Simulation summary

interstitial O near the interface of SiO2 on GaN(1-100), 0.7 Å into the amorphous SiO2 from interface 1, bonded to 2 Ga + 1 Si at charge +2, bonded to 1 Ga + 1 Si at charge -2
functional: DFT-HSE06
remark: one site in one model; a metastable level; this method missed its lab check
Franck–Condon (vertical) charge transition level, -1 → -2, above the GaN valence band edge: 4.20 eV
ionic relaxation energy in charge state -2 after a vertical transition from charge state -1: 1.14 eV
Franck–Condon (vertical) charge transition level, -2 → -1, above the GaN valence band edge: 2.05 eV
ionic relaxation energy in charge state -1 after a vertical transition from charge state -2: 1.01 eV
ΔQ between the relaxed geometries of charge states -1 and -2: 2.7 amu^½ Å